At the DFT (PBEsol) level, SrFeRhP2 (I-4m2, #119) shows an elastic constant C33 of 101.4 GPa, an elastic constant C44 of 39.50 GPa, a Poisson's ratio (Hill average) of 0.259, a longitudinal speed of sound in a polycrystal of 5.341 km/s, a transverse speed of sound in a polycrystal of 3.047 km/s and an elastic Debye temperature of 392.2 K. According to DFT (r2SCAN), the (001) surface of Pd2AuCu2 (C2/m) (8.6 Å film) has a mean distance to the nearest neighbour of 2.559 Å, a distance between the film's outermost nuclei of 7.457 Å and a shortest distance between two atoms of 2.544 Å. At the DFT (PBEsol) level, Fe3CoNi12 (Amm2, #38) shows a volume of 11 Å³ per atom. According to vdW-DF-cx, the (11-20) surface of SrTiSn3 (P63/mmc) (10.4 Å film) has a density of states within about 0.2 eV of the Fermi level of 0.746 states/eV per atom.